| Compound | Symmetry | System | Method | E_f [eV] |
|---|---|---|---|---|
| tetragonal Y₄HfN₅ | #87 | neutral nitrogen vacancy (VN), N-rich | r2SCAN meta-GGA | 4.24 |
| Mg3Hg2Se5 | I-4m2 | neutral Se vacancy, Se-rich | r2SCAN+rVV10 | 1.58 |